First-principles data

* 3C-carborundum, -1% uniaxial strain along [001]: SCAN orientationally averaged effective hole mass (harmonic average) 0.474 mₑ, E_strain 1.165 meV atom⁻¹, uniaxial stress (tension positive) -3.450 GPa [expt.: unstrained SiC (3C, F-43m): hole mass = 0.45 m_e]
* PtAg4 (space group Immm): PBEsol (remark: without LO-TO splitting) top zone-centre optical mode 175 1/cm
* TiMo (space group Pm-3m): PBEsol volumetric mass density 7.820 g/cm^3, ⟨d_NN⟩ 2.707 Å, cell length a 3.126 Å, average Ti-site bond length (8 nearest neighbors) 2.707 Å
* SrMgSe2 (space group R-3m), -1.5% biaxial strain in the (0001) plane: PBE E_strain 3.541 meV atom⁻¹, average of the two in-plane principal stresses (tension taken as positive) -1.486 GPa